Computed values

| compound | symmetry | method | mean hole mass [mₑ] |
|---|---|---|---|
| tetragonal ZnBeSe₂ | I-42d | r2SCAN+rVV10, without spin-orbit coupling, averaged at 300 K, over all directions | 0.63 |